DFT results

Ru monomer on Ta(110) with a quarter of the first-layer atoms replaced by Ge / r²SCAN+rVV10 (remark: probably depends on the cell's size; the clean slab's structure differs between functionals; the added element's arrangement is assumed) / distance to the closest Ta atom at the transition state for the easiest surface hop 2.31 Å / saddle-point height over the outermost atom of the clean surface, lowest-energy hopping path 1.75 Å / Bader partial charge at the lowest-barrier hop's transition state -0.83 e / magnitude of the adatom's Hirshfeld spin moment at the transition state of the lowest-barrier hop 0.00 μB